DFT results

According to r2SCAN+rVV10, a zero-bias junction of FE ZrO2(111) (Pca2_1) with W-terminated WN(0001) on both sides (6-cation-layer monodomain film, abrupt interfaces, NiAs-type WN electrodes strained to match, cubic fluorite as the polarization reference) (remark: the same calculation in HSE06 missed its lab check) has an electron barrier Φe at the interface with negative bound polarization charge of 1.20 eV, an electron SBH at the interface on the head side of the polarization vector of 1.81 eV, a hole barrier height for polarization directed away from the interface of 3.17 eV and a Φp (P pointing toward the interface) of 2.56 eV.

According to LDA on r2SCAN+rVV10 geometries, a shorted FeCAP made of (001)-oriented Pca21 Hf0.5Zr0.5O2 and W(110) electrodes (8 cation planes thick, ordered alloy, bcc W strained to fit the film, abrupt single-domain model, polarization counted from cubic fluorite, with Ta in place of all the outermost cations and 1/2 O added for each outermost cation at its top interface, polarized away from the top interface) (remark: the same calculation in HSE06 missed its lab check) has an electron barrier Φe at the interface with negative bound polarization charge of 1.65 eV, an electron SBH at the interface on the head side of the polarization vector of 1.64 eV, a hole barrier height for polarization directed away from the interface of 2.38 eV and a Φp (P pointing toward the interface) of 2.40 eV.

According to HSE06 band edges on the r2SCAN+rVV10 line-up, a w-Al0.67Sc0.33N(0001) capacitor (Pt(111) electrodes, shorted, V = 0) (8 cation planes thick, ordered alloy with zigzag chains of the rarer cation, fcc Pt strained to fit the film, single domain, with 1 N added for each outermost cation at its top interface, polarized away from the top interface) (remark: this method missed its lab check; an interface reacted) has an electron barrier Φe at the interface with negative bound polarization charge of 2.58 eV, an electron SBH at the interface on the head side of the polarization vector of 2.46 eV, a hole barrier height for polarization directed away from the interface of 1.60 eV and a Φp (P pointing toward the interface) of 1.72 eV.

According to r2SCAN+rVV10, a zero-bias junction of FE Hf0.5Zr0.5O2(001) (Pca2_1) with Ti-terminated TiN(111) on both sides (monodomain ordered-alloy film 8 cation layers thick, rock-salt TiN strained into registry with it, atomically sharp interfaces, cubic fluorite taken as zero polarization, F added to the top interface at 1/2 per outermost cation, Pup state (toward the top electrode)) (remark: the same calculation in HSE06 missed its lab check; sensitive to spin) has an electron barrier Φe at the interface with negative bound polarization charge of 0.95 eV, an electron SBH at the interface on the head side of the polarization vector of 0.75 eV, a hole barrier height for polarization directed away from the interface of 3.67 eV and a Φp (P pointing toward the interface) of 3.87 eV.

At the RPBE on r2SCAN+rVV10 geometries level, a shorted capacitor of wurtzite AlN (0001) between N-ended NbN(111) electrodes (8 cation planes thick, rock-salt NbN strained to fit the film, abrupt single-domain model) (remark: the same calculation in HSE06 missed its lab check; an electrode reconstructed) shows an electron barrier Φe at the interface with negative bound polarization charge of 3.74 eV, an electron SBH at the interface on the head side of the polarization vector of 2.88 eV, a hole barrier height for polarization directed away from the interface of 0.56 eV and a Φp (P pointing toward the interface) of 1.43 eV.

According to HSE06 band edges on the r2SCAN+rVV10 line-up, a shorted FeCAP made of (111)-oriented Pca21 Hf0.5Zr0.5O2 and Ru(0001) electrodes (6 cation planes thick, ordered alloy, hcp Ru strained to fit the film, abrupt single-domain model, polarization counted from cubic fluorite, with 1/2 O added and 1/2 H added for each outermost cation at its top interface, polarized toward the top interface) (remark: this method missed its lab check; the film became distorted at an interface) has an electron barrier Φe at the interface with negative bound polarization charge of 2.41 eV, an electron SBH at the interface on the head side of the polarization vector of 3.05 eV, a hole barrier height for polarization directed away from the interface of 3.40 eV and a Φp (P pointing toward the interface) of 2.76 eV.

At the PBEsol on r2SCAN+rVV10 geometries level, a shorted capacitor of polar (Pca21) HfO2 (001) between Ta(110) electrodes (8 cation planes thick, bcc Ta strained to fit the film, abrupt single-domain model, polarization counted from cubic fluorite) (remark: the same calculation in HSE06 missed its lab check) shows an electron barrier Φe at the interface with negative bound polarization charge of 1.19 eV, an electron SBH at the interface on the head side of the polarization vector of 1.63 eV, a hole barrier height for polarization directed away from the interface of 3.23 eV and a Φp (P pointing toward the interface) of 2.78 eV.

According to LDA on r2SCAN+rVV10 geometries, ferroelectric orthorhombic (Pca2_1) Hf0.5Zr0.5O2(001) sandwiched between short-circuited Mo(001) electrodes (monodomain ferroelectric 8 cation layers thick, bcc Mo strained to be commensurate with it, ordered cation sublattice, sharp interfaces, zero of polarization at cubic fluorite) (remark: the same calculation in HSE06 missed its lab check; the electrode is strained by up to 5.6%) has an electron barrier Φe at the interface with negative bound polarization charge of 1.21 eV, an electron SBH at the interface on the head side of the polarization vector of 1.46 eV, a hole barrier height for polarization directed away from the interface of 2.78 eV and a Φp (P pointing toward the interface) of 2.53 eV.

At the RPBE on r2SCAN+rVV10 geometries level, a T-phase (P4mm) PbZr0.5Ti0.5O3 (001) layer between two grounded Pt (001) contacts (17 cation planes thick, ending in (Zr,Ti)O2, ordered alloy, fcc Pt strained to fit the film, abrupt single-domain model) (remark: the same calculation in HSE06 missed its lab check) shows an electron barrier Φe at the interface with negative bound polarization charge of 1.27 eV, an electron SBH at the interface on the head side of the polarization vector of 0.86 eV, a hole barrier height for polarization directed away from the interface of 1.22 eV and a Φp (P pointing toward the interface) of 1.63 eV.

According to RPBE on r2SCAN+rVV10 geometries, a T-phase (P4mm) KNbO3 (001) layer between two grounded Pt (001) contacts (17 cation planes thick, ending in KO, fcc Pt strained to fit the film, abrupt single-domain model) (remark: the same calculation in HSE06 missed its lab check; a band edge may be pinned at the Fermi level) has an electron barrier Φe at the interface with negative bound polarization charge of 1.05 eV, an electron SBH at the interface on the head side of the polarization vector of 0.27 eV, a hole barrier height for polarization directed away from the interface of 0.59 eV and a Φp (P pointing toward the interface) of 1.37 eV.

According to HSE06 band edges on the r2SCAN+rVV10 line-up, a TiN(001)/P4mm-KNbO3(001)/TiN(001) capacitor under short-circuit boundary conditions (17 cation planes thick, ending in KO, rock-salt TiN strained to fit the film, abrupt single-domain model, polarity named as it started) (remark: this method missed its lab check; the electrode is strained by up to 6.0%; the film lost most of its polarization as it relaxed; carriers spilled into the film in r2SCAN+rVV10, so barriers and fields reflect a pinned band edge, not the interface; rough, as the potential in the film isn't linear) has an electron barrier Φe at the interface with negative bound polarization charge of -0.26 eV, an electron SBH at the interface on the head side of the polarization vector of -0.24 eV, a hole barrier height for polarization directed away from the interface of 3.14 eV and a Φp (P pointing toward the interface) of 3.12 eV.

At the PBEsol with a finer k-mesh on r2SCAN+rVV10 geometries level, a w-GaN(0001) capacitor (Mo(110) electrodes, shorted, V = 0) (8-cation-layer monodomain film, abrupt interfaces, body-centered cubic molybdenum strained to match) (remark: the same calculation in HSE06 missed its lab check; a band edge is near the Fermi level in r2SCAN+rVV10, so carriers may spill into the film; in GaN, electron barriers came out too high and hole barriers too low) shows an electron barrier Φe at the interface with negative bound polarization charge of 0.08 eV, an electron SBH at the interface on the head side of the polarization vector of 1.10 eV, a hole barrier height for polarization directed away from the interface of 1.82 eV and a Φp (P pointing toward the interface) of 0.80 eV.